{"compound": "Pd2Ni2GeSi3", "space_group": "No. 6", "method": "PBEsol", "frequency of the lowest Γ-point optical mode (negative values denote imaginary frequencies) [cm^-1]": 103.0}
{"compound": "Cu2CdSiSe4", "space_group": "No. 82", "system": "+1.5% uniaxial strain along [001], other dimensions held", "method": "PBEsol", "direction-averaged hole mass mh (harmonic mean) [mₑ]": 0.144, "strain energy [meV per atom]": 1.277, "uniaxial stress σ (positive in tension) [GPa]": 1.315}
{"compound": "ordered RbCl0.75Br0.25", "space_group": "No. 47", "system": "on the lattice of Cs4Cl3Br", "method": "HSE06@PBE", "calculated smallest direct gap [eV]": 5.452}
{"compound": "GeSi3O8", "space_group": "C2", "system": "-0.5% biaxial strain in the (001) plane", "method": "PBE", "atomic volume [Å3/atom]": 15.2}
{"compound": "NiGeAs", "space_group": "No. 216", "method": "r2SCAN", "formation energy from the elements [eV atom⁻¹]": -0.07}
{"compound": "ordered Mg0.5Zn0.5O", "space_group": "No. 31", "system": "-0.8% biaxial strain in the (001) plane", "method": "PBE", "atomic volume [Å3/atom]": 12.2}
{"compound": "ordered Ta0.25Nb0.75P", "space_group": "No. 5", "method": "PBEsol", "remark": "without LO-TO splitting", "maximum zone-center phonon frequency (no LO-TO splitting) [cm^-1]": 411}
{"compound": "CdPt2", "space_group": "Fd-3m", "method": "PBE", "formation energy from the elements [eV atom⁻¹]": -0.17}
{"compound": "CoAl7", "space_group": "No. 47", "system": "+1% biaxial strain in the (001) plane", "method": "SevenNet-l3i5 (machine-learned potential)", "remark": "doubtful: it relaxed to a cell whose proportions differ from the given one's by over 8%", "strain energy [meV per atom]": 0.645, "mean in-plane normal stress in the tension-positive convention [GPa]": 0.679}
{"compound": "GaBNSb", "space_group": "R3m", "system": "at 9 GPa", "method": "PBEsol", "atomic volume [Å3/atom]": 14.0}
{"compound": "AlN", "space_group": "P-6m2", "method": "HSE06", "calculated E_gap [eV]": 1.15, "expt.": "AlN (phase not stated): band gap = 6.28 eV (5 K, direct, optical absorption)"}
{"compound": "ZnAl2Se4", "space_group": "No. 82", "system": "-3% uniaxial strain along [001], other dimensions held", "method": "PET-OMat-S (machine-learned potential)", "strain energy [meV per atom]": 4.412, "uniaxial stress σ (positive in tension) [GPa]": -1.913}
{"compound": "NaLiSiH6", "space_group": "No. 216", "system": "+1% uniaxial strain along [111], other dimensions held", "method": "PBE", "strain energy [meV per atom]": 0.082, "uniaxial stress σ (positive in tension) [GPa]": 0.579}
{"compound": "Bi2Se3", "system": "atomically thin sheet, +3% biaxial strain in its plane", "method": "PET-MAD-S 1.6 (machine-learned potential)", "remark": "without LO-TO splitting", "maximum zone-center phonon frequency (no LO-TO splitting) [cm^-1]": 171}
{"compound": "MgCuPI", "space_group": "No. 123", "method": "PET-OMat-S (machine-learned potential)", "formation energy from the elements [eV atom⁻¹]": -0.06}
{"compound": "Pd9In2Sn", "space_group": "P-3m1", "system": "on the lattice of Ag9In2Sn", "method": "PBEsol", "remark": "doubtful", "density of states within about 0.4 eV of the Fermi energy [states/eV per atom]": 0.643}